interfacial Co at coincident Rh(111)/Ti(0001), most open Rh lattice site, one substitutional solute per 1.00 nm² of interface, 16:13 surface-cell coincidence, 13.9° rotation between lattices, Ti strain 1.6% / 1.6%
functional: r2SCAN
remark: not checked against measurements; an idealized interface, with no sites tried inside the Ti; a lower structure may exist
energy change on moving the solute from a substitutional site in bulk Rh to the segregation site: 0.34 eV